Computed values

tetragonal Y2NiIr4P3 (P-4m2, no. 115) by r²SCAN → magnetic moment 0.0 μ_B/atom
TlUOsO6 (Imma) by r²SCAN → magnetic moment 0.0 μ_B/atom
cubic La4CoAl (F-43m, no. 216) by r²SCAN → magnetic moment 0.1 μ_B/atom
La5RhSb2 (Pnma) by r2SCAN+rVV10 → magnetic moment 0.0 μ_B/atom
CuCrSnSe4 (Imma) by r²SCAN → magnetic moment 0.0 μ_B/atom
monoclinic Sr8AuGa2 (Cm, no. 8) by r²SCAN → magnetic moment 0.1 μ_B/atom
orthorhombic Y6Co2Sn (Immm, no. 71) by r²SCAN → magnetic moment 0.0 μ_B/atom
tetragonal Tl4NpO5 (I4/m, no. 87) by r²SCAN → magnetic moment 0.0 μ_B/atom